Pd5Pt2Au5 (C2/m) by r²SCAN → CIELAB lightness L* 83, CIE 1976 a* coordinate 1, b* value 6, CIELAB chroma C* 6
BaAu2Si2 (P4/nmm) by r²SCAN → CIELAB lightness L* 75, CIE 1976 a* coordinate 4, b* value 0.00, CIELAB chroma C* 4
Sc4HfGa5 (P4/mmm) by r²SCAN → CIELAB lightness L* 75, CIE 1976 a* coordinate -1, b* value -1, CIELAB chroma C* 2
AgSn2Te4 (R-3m) by r²SCAN+rVV10 → CIELAB lightness L* 69, CIE 1976 a* coordinate 5, b* value -5, CIELAB chroma C* 8
Ba2Zn6GaAl (C2/m) by r²SCAN → CIELAB lightness L* 82, CIE 1976 a* coordinate -2, b* value 1, CIELAB chroma C* 2
Ti4SnP2S (P-6m2) by r²SCAN → CIELAB lightness L* 75, CIE 1976 a* coordinate 1, b* value 4, CIELAB chroma C* 5
BaNiSn2 (Cmmm) by r²SCAN → CIELAB lightness L* 72, CIE 1976 a* coordinate 0.00, b* value 7, CIELAB chroma C* 7
TiV3Zn2C2 (P3m1) by r²SCAN → CIELAB lightness L* 77, CIE 1976 a* coordinate 1, b* value 2, CIELAB chroma C* 2
PtGaO2 (R-3m) by r²SCAN → CIELAB lightness L* 61, CIE 1976 a* coordinate 8, b* value -2, CIELAB chroma C* 8
Sc2Pt4GaAl (P-3m1) by r²SCAN → CIELAB lightness L* 73, CIE 1976 a* coordinate 5, b* value 1, CIELAB chroma C* 5
SrNi4GeP2 (P4/mmm) by r²SCAN → CIELAB lightness L* 81, CIE 1976 a* coordinate -1, b* value 13, CIELAB chroma C* 13
Ni3Cu (Imm2) by r²SCAN → CIELAB lightness L* 85, CIE 1976 a* coordinate 0.00, b* value 5, CIELAB chroma C* 5
La6As2PSe3 (C2/m) by r²SCAN+rVV10 → CIELAB lightness L* 56, CIE 1976 a* coordinate -10, b* value -7, CIELAB chroma C* 12
Pt2NiGe (I4/mcm) by r²SCAN → CIELAB lightness L* 85, CIE 1976 a* coordinate -2, b* value 5, CIELAB chroma C* 5
Sr4ZnFe3O12 (Im-3m) by r²SCAN+U → CIELAB lightness L* 58, CIE 1976 a* coordinate 4, b* value -18, CIELAB chroma C* 19
AgAu2 (I41/amd) by r²SCAN → CIELAB lightness L* 91, CIE 1976 a* coordinate 2, b* value 37, CIELAB chroma C* 37
YAu4Al8Si (I4/mmm) by r²SCAN → CIELAB lightness L* 72, CIE 1976 a* coordinate 3, b* value -2, CIELAB chroma C* 4
VFe2Ru (F-43m) by r²SCAN → CIELAB lightness L* 81, CIE 1976 a* coordinate -4, b* value 0.00, CIELAB chroma C* 4
BaMg9Pt2 (I41/amd) by r²SCAN → CIELAB lightness L* 86, CIE 1976 a* coordinate 0.00, b* value 6, CIELAB chroma C* 6
PaPd6Tl (P4/mmm) by r²SCAN → CIELAB lightness L* 80, CIE 1976 a* coordinate -1, b* value 1, CIELAB chroma C* 1
Mg2Ag3Ga3 (Pmmm) by r²SCAN → CIELAB lightness L* 89, CIE 1976 a* coordinate -1, b* value -2, CIELAB chroma C* 2
Cu4AuSb (F-43m) by r²SCAN → CIELAB lightness L* 86, CIE 1976 a* coordinate 1, b* value 9, CIELAB chroma C* 9
Y3Ni4Ge2Si2 (Immm) by r²SCAN → CIELAB lightness L* 73, CIE 1976 a* coordinate 2, b* value -1, CIELAB chroma C* 2
SrMg2ZnIn (I4mm) by r²SCAN → CIELAB lightness L* 85, CIE 1976 a* coordinate -3, b* value 13, CIELAB chroma C* 13